1. monoclinic La2Ga2Ge in C2/m, no. 12: r²SCAN electronic DOS at the Fermi energy 0.55 per eV per atom